First-principles data

Crystal  Symmetry  System  Theory  Remark  Result
InGaZnO4 (amorphous)  -  O atom (neighbours Ga at 1.84 Å (which has 4 O), Zn at 2.06 Å (5 O), In at 2.10 Å (5 O); 3.33 Å from the defect) at an O vacancy (charge +1; the missing O was bonded to 3 In and 1 Zn; nearest metals Zn at 1.8 Å, In at 2.2 Å, In at 2.4 Å, In at 2.5 Å and Zn at 3.0 Å)  r2SCAN meta-GGA  not checked against measurements; a learned potential made the glass; this form is never the stable one in HSE06  isotropic hyperfine interaction constant of the ¹⁷O nucleus -32.5 MHz; ¹⁷O hyperfine principal value (smallest in magnitude) -22.6 MHz; principal ¹⁷O hyperfine coupling constant of intermediate magnitude -22.7 MHz; largest-magnitude ¹⁷O A-tensor principal component -52.2 MHz
clean monoclinic HfO2(-111) surface  -  surface O atom (bonded to H and 2 Hf; 0.1 Å above the adsorbate-free surface's top heavy atom) beside reacted H2O2 (split into HO2 (on Hf) and H (on O)), adsorption density 0.76 nm⁻²  HSE06 ΔSCF on r2SCAN+rVV10 geometries  its lab check passed, but had no case like this; other products may be lower  O 1s binding energy (referenced to the vacuum level of the adsorbate-free surface, calibrated to one measured line) 537.19 eV; O 1s core-level shift with respect to the substrate line 1.70 eV
SiO2 layer on Si0.75Ge0.25(110) strained to match silicon in-plane  -  Si dangling bond (backed by three Si, a centre of the Pb family) with N in place of the Si near the interface, 0.8 Å from interface 2 on the Si0.75Ge0.25 side  HISS  one site in one model; not checked against measurements  passivation reaction energy (negative if exothermic) exchanging atoms with N2 molecules and Si (Fermi level at mid-gap of Si0.75Ge0.25) -1.54 eV
a shorted capacitor of polar (Pca21) ZrO2 (001) between Ti-ended TiN(111) electrodes  -  8 cation planes thick, rock-salt TiN strained to fit the film, abrupt single-domain model, polarization counted from cubic fluorite, planes counted from the interface that the polarization points away from  r2SCAN+rVV10  not checked against measurements  DOS(EF) of cation plane 7 0.10 per eV per cation; DOS(EF) of cation plane 8 0.33 per eV per cation
H-terminated Si(110) surface, one H atop each top Si atom, after Cl substitution of 9.6 H nm⁻²  -  surface unit cell of 1.25 nm²  RPBE//r2SCAN+rVV10  r2SCAN+rVV10 missed its lab check on level shifts  vacuum-level shift ΔE_vac from the unmodified surface, with the slab-interior potential as reference 1.13 eV
reaction RuCl2(CO)3(g) + 1/3 Al(CH3)3(g) → Ru(s) + 1/3 AlCl3(g) + CH3Cl(g) + 3 CO(g)  -  -  optB88-vdW//rev-vdW-DF2  this method missed its lab check, putting depositions too far uphill  electronic contribution to the reaction energy 1.41 eV; Gibbs reaction energy at 200 °C, all gases at 1 bar each -0.61 eV; Gibbs reaction energy at 300 °C, all gases at 1 bar each -1.00 eV; Gibbs reaction energy at 400 °C, all gases at 1 bar each -1.38 eV
bare Mo(110) surface  -  reaction Mo(cht)(CO)3 → Mo(cht)(CO)2* + CO* (Mo(cht)(CO)3 = tricarbonyl(cycloheptatriene)molybdenum) at a full inhibitor layer of 3-hexyne (bound by hexyne → C6H9* + ½ H2; 3.3 per nm²), less one molecule per cell,, cell footprint 1.54 nm², gas pressure set to 10 Pa  transition-state theory on optB88-vdW//r2SCAN+rVV10  not checked against measurements; a spectator ligand has slipped on or left its metal; from a constrained structure, not a true saddle; with estimated vibrations  log10(r_net / s⁻¹) per site at 150 °C, competing reactions neglected 4.2; log10(r_net / s⁻¹) per site at 250 °C, competing reactions neglected 4.1; log10(r_net / s⁻¹) per site at 350 °C, competing reactions neglected 3.8
Al single atom + V_S(top) + V_S(bottom), same column, in free-standing 1H-TaS2 monolayer  -  -  rev-vdW-DF2  the same calculation in r2SCAN+rVV10 missed its lab check  Eb at the lowest-energy site, relative to the free atom (positive = bound) 3.71 eV; energy at the penetration transition state, referenced to the free atom -1.72 eV; energy at the most stable site relative to bulk Al -0.37 eV; transition-state energy for passing through the sheet, relative to bulk Al 1.62 eV; energy relative to an adatom on the pristine sheet at its deepest site -0.28 eV; energy difference between the penetration transition state and an adatom on the pristine sheet, positive if the transition state is higher 1.71 eV
second intermediate in the aqueous cleavage of the Si-O bond of Si(OH)3-OGe(OH)3 (a cluster model of SiGe's oxide) by HF  -  3 further explicit waters, etchant at 1 mol/L, associative path; at this point: adduct  B3LYP-D4/C-PCM  -  Si–O(leaving group) distance 1.903 angstrom; Si-F bond length (entering group) 1.686 angstrom; ∠(new ligand–central atom–leaving group) 178 °
gas-phase Mo(CO)2(N2) fragmentation yielding Mo(CO)2 and N2  -  -  r2SCAN-D4//ωB97X-D3(BJ)  not checked against measurements; a ground state's spin is unsure  0 K bond dissociation energy 1.51 eV
gaseous GaMe2(nBu)⁻  -  doublet, anion of: butyldimethylgallium  ωB97X-D3(BJ)  the ion is at best metastable  length of the shortest bond between central Ga and ligand C 2.036 angstrom; longest center-to-ligand Ga–C distance 2.041 angstrom; smallest angle between two Ga–C bonds at the same Ga atom 109 °; largest ∠C–Ga–C 110 °
gas-phase AlCl2(NSi2H6) fragmentation yielding AlCl2 and NSi2H6  -  -  r2SCAN-D4//ωB97X-D3(BJ)  not checked against measurements  0 K bond dissociation energy 4.48 eV
sapphire (aluminium oxide)  -  missing O atom (VO), net magnetization 0 μB (q = +2), 1 μB (q = +1)  r2SCAN meta-GGA  such energies were too low in their lab check  vertical emission energy for radiative electron capture at charge state +2 2.99 eV; vertical optical transition energy for electron ionization at q = +1 6.05 eV; vertical PL energy, valence band hole captured by the defect at q = +1 1.10 eV; optical ionization energy (vertical) for hole detrapping from charge +2 4.16 eV
La5Ru3Al2  I2_13  r2SCAN-relaxed structure  r2SCAN + spin-orbit coupling + Boltzmann transport with a constant mean free path  the same calculation in r2SCAN missed its lab check  apparent charge-carrier density from the modulus of the mean Hall constant at 295 K 4.58 ×10²² cm⁻³; μ_Hall/ℓ (T = 295 K, MFP ℓ in nm) 0.432 cm²/(V s)
Cs + Ta system (two neutral atoms in free space)  -  lowest-energy spin-unrestricted solution found  scalar-relativistic r2SCAN  -  net unpaired electron count at an internuclear distance of 0.4 Å 0.00; net unpaired electron count at an internuclear distance of 0.45 Å 0.00; net unpaired electron count at an internuclear distance of 0.5 Å 2; net unpaired electron count at an internuclear distance of 0.7 Å 2; net unpaired electron count at an internuclear distance of 0.8 Å 2; net unpaired electron count at an internuclear distance of 0.9 Å 2
gas-phase reaction NbF5(CO) → NbF5 + CO  -  -  PBE0-D3(BJ)  not checked against measurements  reaction enthalpy for bond cleavage at 298 K 30.3 kJ/mol; ΔS(298 K, 1 bar) for the reaction 137 J/(mol K)